unsupported (-111) nanosheet comprising 5 cationic layers of m-HfO2 (P21/c), H2O uptake: 6 per 44 Å² per face
functional: one-shot HSE06 on r²SCAN+rVV10 orbitals and geometries
remark: not checked against measurements; some molecules are loosely bound and turn easily; sensitive to the arrangement of H; the k-mesh can miss a band edge
electron affinity measured from the bulk EC to the mean of the two surface vacuum levels: 0.71 eV

T-phase (P42/nmc) ZrO2 (110) film with 6 layers of metal ions and vacuum on both sides, indexed using lattice constants 3.6 × 3.6 × 5.2 Å, double-sided O adsorption as peroxo species, +2 O per face per lateral cell of 26 Å²
functional: HSE06 on r²SCAN+rVV10 geometries
remark: not checked against measurements; the k-mesh can miss a band edge
electron affinity measured from the bulk EC to the mean of the two surface vacuum levels: 3.50 eV

unsupported (111) nanosheet comprising 5 cationic layers of m-Hf0.5Zr0.5O2 (P21/c), 49 Å² in-plane cell with alternate Hf and Zr layers, 2 O removed and 2 NH substituted at each of the two surfaces
functional: one-shot HSE06 on r²SCAN+rVV10 orbitals and geometries
remark: not checked against measurements; sensitive to the arrangement of H; the k-mesh can miss a band edge
electron affinity measured from the bulk EC to the mean of the two surface vacuum levels: 1.60 eV